{"compound": "HfWSi", "space_group": "No. 69", "method": "r2SCAN", "room-temperature resistivity [μΩ cm]": 47}
{"compound": "Ni3InSn2", "space_group": "No. 191", "method": "LDA", "remark": "doubtful", "electronic density of states near the Fermi level (within about 0.2 eV) [states/eV per atom]": 0.358}